DFT results

compound & case & functional & remark & result \\
\hline
a 5-layer stack of H-MoTe2 in AbA BcB CaC AbA CaC stacking & sites lettered from the bottom, anions in capitals & rev-vdW-DF2 with spin-orbit coupling & not checked against measurements & vacuum-aligned VBM at K (upper-side vacuum) -4.898 eV; fraction of the VBM state localized on layer 1 from the bottom 0.00 %; fraction of the VBM state localized on layer 2 from the bottom 0.00 %; fraction of the VBM state localized on layer 3 from the bottom 2 %; fraction of the VBM state localized on layer 4 from the bottom 96 %; fraction of the VBM state localized on layer 5 from the bottom 2 % \\
bilayer of H-WSeTe (Se-W-Te from the bottom) in AbA CaC stacking & stacking written from the bottom layer up, anion sites capitalized & optB86b-vdW & not checked against measurements & energy of the valence band top measured from the vacuum level above -4.143 eV; conduction band edge E$_c$ relative to the vacuum level on the upper side -3.352 eV \\